Computed values

lead(II,IV) oxide in Pbam (-0.75% biaxial strain in the (100) plane) was studied in r2SCAN, where its strain-induced change in total energy equals 0.956 meV per atom and its direction-averaged in-plane stress σ$_{ip}$ (positive for tension) equals -1.217 GPa.